MgZn2Te3 [Cc], (010) surface, 6.6 Å film by DFT (LDA) (remark: doubtful: it includes the strain energy of another functional's geometry) -> surface energy 0.4 J/m2
monoclinic Cu$_4$Si$_2$Se$_5$S [Cm] by PET-OMAD-S (machine-learned potential) -> transverse speed of sound in a polycrystal 2.415 km/s, elastic Debye temperature 298.5 K
Rb3Mn2Br7 [I4/mmm], (100) surface, 7.9 Å film by HLE16 (remark: not the ground state) -> largest spin moment on one atom 4.647 μB
tetragonal CaLa$_6$Te$_8$ [I4/mmm], neutral Ca$_{La}$, 30 atoms per supercell, pure elements as reference by DFT-HSE06 (remark: doubtful: it includes the strain energy of another functional's geometry) -> defect formation energy 0.1 eV
Zr$_2$SeTe$_3$, Nb$_{Zr}$ (next to 6 Te) in a sheet, 1/12 substitution by DFT-r2SCAN -> lattice constant a 7.849 Å, height between the outermost atoms 3.635 Å, mean distance from the doped site to its 6 nearest neighbours 2.842 Å, change in area per atom -1.805 %
Th2S3-type Ti2O3 [Pnma], Hf substituting for Ti (site 2 of 2), 12.5% Hf by vdW-DF2 (remark: doubtful) -> calculated gap between filled and empty levels 0.213 eV
orthorhombic CdZn$_4$S$_2$Se$_3$ [Imm2], F$_{S}$ (next to 4 Zn), 1/6 substitution by DFT-r2SCAN -> net spin moment of the cell 1 μB, largest spin moment on one atom 0.107 μB
tetragonal Ta$_2$AuAl [I4/mmm], (100)-oriented surface, 3.9 Å thin film by r2SCAN+SOC (remark: doubtful: it includes the strain energy of another functional's geometry) -> surface energy 2.3 J/m2
orthorhombic In$_3$AlP$_2$Sb$_2$ [Cmm2] by MACE-MPA-0 (machine-learned potential) -> bulk modulus 55 GPa
tungsten digermanide, film, in (101) orientation,, approximately 12 Å thick by DFT-PBEsol -> density of states within about 0.2 eV of the Fermi level 0.404 states/eV per atom
trigonal CsScHgF$_6$ [P312], neutral H$_{i}$, 27 atoms per supercell, pure elements as reference by DFT (LDA) (remark: doubtful: it includes the strain energy of another functional's geometry) -> defect formation energy 0.5 eV
Na2LiCoH6 [P-3m1], (11-20) surface, 5.0 Å film by DFT-r2SCAN -> calculated smallest direct gap 2.570 eV